DFT results

Formula & Symmetry & System & Functional & Remark & Formation energy [eV] \\
\hline
ScRhAu$_{2}$ & P4/mmm, no. 123 & neutral antisite Au on the Sc sublattice, 32-atom cell, from the pure elements & r2SCAN+SOC & doubtful: it includes the strain energy of another functional's geometry & 3.28 \\
Y$_{5}$IrZn$_{4}$ & P4/mmm, no. 123 & neutral antisite Zn on the Y sublattice (site 3 of 3), 40-atom cell, from the pure elements & PET-OMAD-S (machine-learned potential) & - & 1.35 \\